We ran PBEsol on HSE06 geometries on V_{Al}-C_{Al} in alpha-alumina (No. 167) (charge +2, spin 2, about C1 symmetry, nucleus: O with 3 Al at 1.89 to 1.98 Å, with the most spin, mean of 2 alike) (remark: the ground state is unsure) and found that its isotropic hyperfine interaction with the oxygen-17 nucleus is -6.50 MHz, its A_dip(¹⁷O) (A∥ = A_iso + 2A_dip) is -22.0 MHz, its oxygen-17 quadrupole coupling constant (QCC) is -7.91 MHz and its Voronoi spin population of the atom is 0.593 electrons.
We ran PBEsol on HSE06 geometries on Sn_{Si}-C_{Si} in alpha-quartz silica (No. 154) (charge +1, spin 1/2, about C1 symmetry, nucleus: Si with 4 O at 1.61 to 1.62 Å, 3.44 Å from the atom with the most spin) and found that its Voronoi spin population of the atom is 0.000 electrons.
When interstitial Mn in monoclinic HfO2 (P21/c) is calculated with r2SCAN with HSE06 band edges (remark: a lower state may be missing; the carriers may be the host's own; a charge may not be stable), the maximum stable charge state is 4 e.
We ran rev-vdW-DF2//r2SCAN+rVV10 on the reaction Hf(OtBu)4 → C16H35HfO4* + H* (by C-H scission; Hf(OtBu)4 = tetrakis(tert-butoxo)hafnium) on bare Cu(111) (1.48 nm² cell) (remark: not checked against measurements) and found that its E(adsorbed products) − E(separated reactants), with the surface annealed is -0.09 eV.
We ran r2SCAN+rVV10 on Al/W co-substituted Pca2₁ ZrO2 (Al on 6.25% of cation sites, W on 3.12% of cation sites) (stress-free, one quasi-random Zr29Al2WO64 cell) (remark: not checked against measurements) and found that its average high-frequency dielectric constant ε∞ is 4.99.
We ran DFT-r2SCAN on tungsten (No. 229) (under a constant hydrostatic tension of 2 GPa, in tension along [111], other stresses relaxed, stress and strain counted from the hydrostatic state) and found that its volume change at 1% tensile strain is 0.4 %, its volume change at 2.5% tensile strain is 1.0 %, its volume change at 5% tensile strain is 2.0 %, its volume change at 7.5% tensile strain is 3.0 %, its volume change at 10% tensile strain is 4.0 % and its volume change at 12.5% tensile strain is 5.1 %.
When the (-111) twin plane in monoclinic ZrO2 is calculated with DFT-HSE06 (remark: from thin grains and few k-points, so it can be tenths of an eV off; the two grains' band edges are offset, which narrows the gap; may depend on the cell's size), the calculated forbidden gap is 5.28 eV, the highest occupied level vs. bulk VBM is 0.00 eV and the energy of the lowest empty state relative to the bulk conduction-band edge is 0.09 eV.
We ran B2GP-PLYP-D3(BJ)//ωB97X-D3(BJ) on the gas-phase dissociative electron attachment e⁻ + GaMeBr2 → GaBr2⁻ + CH3 (remark: not checked against measurements) and found that its Eth (thermochemical, 0 K) is -0.02 eV.
When monoclinic ZrO2, space group P21/c, with Ti substituted on 6.25% of the cation sublattice (clamped to the polar phase's (111) plane at +2% biaxial strain, in its own lowest orientation, one quasi-random Zr30Ti2O64 cell) is calculated with DFT-r2SCAN (remark: not checked against measurements), the film energy relative to the polar orthorhombic phase (Pca2_1) film is -12.3 meV per formula unit.
When a 5-layer stack of WSe2 in AbA BcB CbC BaB AcA stacking (sites lettered from the bottom, anions in capitals) is calculated with r2SCAN+rVV10 (remark: not checked against measurements), the average electrostatic potential at the atoms of layer 5 relative to those of layer 4 (layers numbered from the bottom) is -54.5 mV and the charge transfer (CT) in electrons from lower layer 4 to upper layer 5 is 1.49 ×10¹² cm⁻².
We ran DFT-r2SCAN on nitrogen segregated at the Mo(001)∥TiN(001) coincidence interface (most stable site, one solute atom per 0.79 nm², matched at 8:9 surface cells, rotated by 45°, TiN strained by -0.7% and -0.7%) (remark: an idealized interface, with no sites tried inside the TiN) and found that its distance from the N solute to the nearest Mo atom is 2.09 angstrom, its distance from the N solute to the nearest Ti atom is 2.09 angstrom, its Bader partial charge of the N impurity atom is -1.54 e and its V_Vor(N solute) is 9.8 Å³.
When Y/Ta co-substituted Pca2₁ Hf0.5Zr0.5O2 (Y on 6.25% of cation sites, Ta on 6.25% of cation sites) (stress-free, one quasi-random Hf14Zr14Y2Ta2O64 cell) is calculated with DFT (LDA) (remark: not checked against measurements), the a is 5.202 angstrom, the b-axis lattice parameter is 5.007 angstrom and the unit-cell parameter c is 5.024 angstrom.
When the removal of one surface atom as H2O(g) on reconstructed fluorinated β-Ga2O3(010) with terminal and bridging F after adsorption of 4.4 HF/nm² (1.37 nm² cell) is calculated with RPBE//r2SCAN+rVV10 (remark: not checked against measurements; a rebuilt layer, which a real surface needn't reach; an upper bound), the removal energy at the easiest site found, with any ligands taken from the surface is 1.03 eV.
When an O atom (bonded to 1 In, 1 Ga and 1 Zn; 3.63 Å from the defect) at interstitial H (charge -1; as a hydroxyl; nearest metals Zn at 2.5 Å, Ga at 2.6 Å, Ga at 2.6 Å, Zn at 2.7 Å and In at 3.0 Å) in amorphous InGaZnO4 is calculated with DFT-r2SCAN (remark: such values missed their lab check; a learned potential made the glass; it may ionize in a larger cell; metals trap two of the electrons, and in HSE06 such forms are almost never as stable as charge +1; includes a lasting rearrangement of the glass), the C_Q(¹⁷O) is 5.54 MHz and the asymmetry ηQ of the quadrupole coupling tensor is 0.78.
We ran DFT-r2SCAN on substitutional B on the C site at the Si core of the basal 30° Shockley partial dislocation in silicon carbide (No. 186) (4H polytype, Burgers vector 1/3⟨1-100⟩, line along ⟨11-20⟩, glide plane (0001), core structure: glide set, with its core atoms paired along the line, one defect per 12.3 Å of line) (remark: this method missed its lab check in Si) and found that its dislocation binding energy of the defect with charge -1, positive if attractive is 0.53 eV, its dislocation binding energy of the defect with charge +1, positive if attractive is 2.15 eV and its dislocation binding energy of the defect with charge 0, positive if attractive is 1.05 eV.
When the band of the bend of H bonded to two Si (one mode per cell) at the reacting site after the step SiH2Cl* → SiH* + HCl(g) (at two bonded surface atoms (Si-SiH2Cl and Si-H)) on Si(110) slab with H atoms on the remaining surface sites (1.3 nm² cell) is calculated with rev-vdW-DF2 (remark: not checked against measurements; the product may have lower forms), the IR intensity per cell with the field normal to the surface is 1.8 km/mol.
When the reaction of adsorbed MoCl5 with adsorbed H to give adsorbed MoCl4 and adsorbed HCl on Mo(321) pre-covered with 10.8 H atoms per nm² (1.11 nm² cell) is calculated with harmonic transition-state theory on optB88-vdW//rev-vdW-DF2 (remark: the same calculation in rev-vdW-DF2 missed its lab check on clean surfaces' barriers; the layer rearranges into a higher form than its reference, and a lower one may exist; it may split as it lands; only an estimate, as no saddle converged; may be too fast, as any rise to the separated fragments isn't counted), the lg(kf/s⁻¹) at 200 °C, site-normalised, unit coverages is -0.8, the lg(kf/s⁻¹) at 300 °C, site-normalised, unit coverages is 2.1 and the lg(kf/s⁻¹) at 400 °C, site-normalised, unit coverages is 4.1.
We ran HSE06 on r2SCAN geometries on a Zn atom (bonded to 5 O; 2.65 Å from the defect) at an O vacancy holding one H (charge -1; as H on metal; the missing O was bonded to 2 In and 1 Ga; nearest metals In at 1.9 Å, Ga at 2.1 Å, In at 2.3 Å, Zn at 2.7 Å and Zn at 3.2 Å) in amorphous In-Ga-Zn oxide (In:Ga:Zn = 2:1:1) (remark: such values missed their lab check; a learned potential made the glass; it may ionize in a larger cell; metals trap two of the electrons, and in HSE06 such forms are almost never as stable as charge +1) and found that its C_Q (e²qQ/h) of ⁶⁷Zn is -4.2 MHz.
We ran rev-vdW-DF2 on the surface step CH3NC* + O* → CH2NC* + OH* on the (0001) face of ruthenium (remark: this method missed its lab check) and found that its activation barrier with respect to the separately adsorbed reactants is 1.31 eV.
We ran ωB97X-D3(BJ) on gaseous MoO(Me-amd)⁻ (triplet, anion of: (N,N'-dimethylacetamidinato)oxomolybdenum) (remark: a ground state's spin is unsure) and found that its distance between Mo and O is 1.714 angstrom, its molybdenum–nitrogen distance (centre to ligand) is 2.184 angstrom, its ∠N–Mo–N is 61 deg and its N–Mo–O angle is 139 deg.
When atomic Br adsorbed on bare C54-TiSi2(001) (coverage 0.64 per nm²) is calculated with r2SCAN+rVV10 (remark: the clean slab may have lower forms; the thin slab distorts; the surface is metastable, as it has a lower form; a bond of the surface opens), the shortest bond length between an Br atom of the adsorbate and an Ti atom of the surface is 2.65 angstrom.
We ran r2SCAN+rVV10 on CH2F2 adsorbate on a clean NiSi(010) substrate, space group Pnma (No. 62, standard setting), b shortest (coverage 0.89 per nm², intact) (remark: not checked against measurements; the thin slab distorts; the surface is metastable, as it has a lower form; at best metastable, as a reacted form is lower in r2SCAN+rVV10) and found that its electronic adsorption energy ΔE_ads, exothermic negative is -0.32 eV.
When an O atom (bonded to 4 In; to 3 In and 1 Zn without the defect; 2.63 Å from the defect) at interstitial H (charge -1; as H on metal; nearest metals Zn at 1.7 Å, In at 1.9 Å, In at 2.9 Å, Zn at 3.1 Å and In at 3.5 Å) in In-Ga-Zn oxide (amorphous, 5:1:3 metal atomic ratio) is calculated with HSE06 on r2SCAN geometries (remark: such values missed their lab check; a learned potential made the glass; usually not the lowest form at this charge; includes a lasting rearrangement of the glass), the C_Q(¹⁷O) is 4.38 MHz.
When splitting of chemisorbed RuH(PF3) into adsorbed Ru(PF3) and a hydrogen adatom on Al-terminated RuAl(100) is calculated with RPBE//rev-vdW-DF2 (remark: this method puts whole depositions too far uphill), the ΔE of reaction with adsorbates at infinite separation is 0.33 eV.